First-principles data

crystal	case	theory	remark	result
amorphous InZnO_x (In/Zn = 5/1)	In atom (bonded to 5 O; 3.45 Å from the defect) at interstitial H (charge +1; as a hydroxyl; nearest metals In at 2.6 Å, In at 2.6 Å, In at 2.6 Å, In at 2.8 Å and In at 3.4 Å)	HSE06 on r²SCAN geometries	such values missed their lab check, which had only other elements; a learned potential made the glass	¹¹⁵In nuclear quadrupole coupling constant (C_Q) 188 MHz
amorphous InZnO_x (In/Zn = 2/1)	In atom (bonded to 5 O at 2.04 to 2.18 Å), quenched structure 5, no defects	LAK on r²SCAN geometries	such values missed their lab check, which had only other elements; a learned potential made the glass; the sign means little, as η is near 1	¹¹⁵In nuclear quadrupole coupling constant (C_Q) 182 MHz
amorphous In-Ga-Zn oxide (In:Ga:Zn = 3:2:1)	In atom (bonded to 5 O at 2.06 to 2.17 Å), defect-free, quenched sample 3	LAK on r²SCAN geometries	such values missed their lab check, which had only other elements; a learned potential made the glass	¹¹⁵In nuclear quadrupole coupling constant (C_Q) 147 MHz
amorphous InGaO_x (In/Ga = 2/1)	In atom (bonded to 5 O; 3.83 Å from the defect) at an O vacancy (charge +2; the missing O was bonded to 2 In and 1 Ga; nearest metals Ga at 2.1 Å, In at 2.3 Å, In at 2.4 Å, In at 3.4 Å and In at 3.6 Å)	LAK on r²SCAN geometries	such values missed their lab check, which had only other elements; a learned potential made the glass	¹¹⁵In nuclear quadrupole coupling constant (C_Q) -182 MHz
amorphous In-Ga oxide (In:Ga = 3:1)	In atom (bonded to 6 O at 2.07 to 2.52 Å), defect-free, quenched sample 7	LAK on r²SCAN geometries	such values missed their lab check, which had only other elements; a learned potential made the glass	¹¹⁵In nuclear quadrupole coupling constant (C_Q) -164 MHz
amorphous 3:1:1 indium-gallium-zinc oxide	In atom (with a share of the trapped electrons; neighbours O at 2.15, 2.18, 2.23, 2.53 and 2.65 Å; nearest metal Zn at 3.13 Å; 1.75 Å from the defect) at an O vacancy (charge 0; the missing O was bonded to 2 In and 2 Zn; nearest metals In at 1.6 Å, In at 1.8 Å, Zn at 2.3 Å, Zn at 2.5 Å and Zn at 3.2 Å)	r²SCAN	such values missed their lab check, which had only other elements; a learned potential made the glass; includes a lasting rearrangement of the glass	¹¹⁵In nuclear quadrupole coupling constant (C_Q) -198 MHz; EFG asymmetry parameter η 0.04
a-In₂O₃	In atom (bonded to 6 O; 3.69 Å from the defect) at interstitial H (charge -1; as H on metal; nearest metals In at 1.9 Å, In at 2.8 Å, In at 2.8 Å, In at 3.1 Å and In at 3.5 Å)	LAK on r²SCAN geometries	such values missed their lab check, which had only other elements; a learned potential made the glass; usually not the lowest form at this charge; the sign means little, as η is near 1	¹¹⁵In nuclear quadrupole coupling constant (C_Q) 72 MHz